orthorhombic BaSrMgTe3 in No. 63, in the BaCaMgTe3 lattice
functional: DD-PBE0
calculated smallest direct gap: 2.530 eV

trigonal SnHgS2 in No. 156, uniaxial strain ∥ [11-20]: +1.5%
functional: B3LYP
calculated smallest direct gap: 1.785 eV